First-principles data

crystal; system; theory; remark; interlayer electrostatic potential difference (top minus bottom, averaged over each layer's atoms) [mV]
AbC AcB-stacked antiparallel bilayer PtS2; εxx = εyy = +4%, atomic planes listed from the bottom, A/B/C for anions and a/b/c for cations; rev-vdW-DF2 with spin-orbit coupling; not checked against measurements; 94.2
AbC AcB-stacked antiparallel bilayer HfS2; P⊥ = 8 GPa, sites bottom → top, anions uppercase; rev-vdW-DF2 with spin-orbit coupling; not checked against measurements; -3.8
bilayer α-In2Se3 with AcBbA BcCaB stacking (tetrahedral sides facing each other); P⊥ = 4 GPa, sites bottom → top, anions uppercase; HSE06 on r2SCAN+rVV10 geometries; "not checked against measurements; a layer's own planes slip at some shifts, so it may keep its form only by symmetry"; 1.4
AbC AcB-stacked antiparallel bilayer ZrSe2; εxx = εyy = -4%, atomic planes listed from the bottom, A/B/C for anions and a/b/c for cations; rev-vdW-DF2 with spin-orbit coupling; "not checked against measurements; rough, as the gap is nearly or fully closed"; -0.7
an antiparallel bilayer of PtSe2 in AbC AcB stacking; under a vertical pressure of 2 GPa, sites lettered from the bottom, anions in capitals; rev-vdW-DF2 with spin-orbit coupling; not checked against measurements; 95.9
a parallel bilayer of InSe in AbbA BccB stacking; at +1% biaxial strain, sites lettered from the bottom, anions in capitals; rev-vdW-DF2 with spin-orbit coupling; not checked against measurements; -5.0
AbC AcB-stacked antiparallel bilayer HfSe2; atomic planes listed from the bottom, A/B/C for anions and a/b/c for cations; rev-vdW-DF2 with spin-orbit coupling; not checked against measurements; 67.9